- Mo(110) with a (2×1) overlayer of 0.5 ML O in threefold hollow sites, reaction MoO2Cl2 → MoO2Cl* + Cl* at a full inhibitor layer of (dimethylamino)trimethylsilane (bound by SiMe3(NMe2) → SiC3H9* + C2H6N*; 1.1 per nm²), less one molecule per cell,, 1.82 nm² cell: r2SCAN+rVV10 (remark: an unconfirmed saddle) shorter active Mo-Cl distance in the transition state 2.55 angstrom, longer of the two reacting Mo-Cl distances at the TS 2.60 angstrom, d(Mo–Mo) of the reacting atoms at the TS 2.86 angstrom